First-principles data

[DFT (LDA)] antipolar orthorhombic (Pbca) Hf0.5Zr0.5O2 doped with 6.25 cat.% Si, film constrained in plane to the (001) net of the polar phase, biaxially strained by -2%, own lowest-energy orientation, alloy modeled by one Hf15Zr15Si2O64 SQS (remark: not checked against measurements): short lattice constant of the pseudocubic cell = 4.880 Å, intermediate pseudocubic lattice constant = 5.051 Å, largest pseudocubic lattice parameter = 5.122 Å
[DFT-PBEsol] Pbca-phase HfO2:W (W on 6.25% of cation sites) with compensating cation vacancies on 3.12% of cation sites, fully relaxed Hf29W2O64 supercell, one special quasi-random structure (remark: not checked against measurements): short lattice constant of the pseudocubic cell = 4.975 Å, intermediate pseudocubic lattice constant = 5.038 Å, largest pseudocubic lattice parameter = 5.206 Å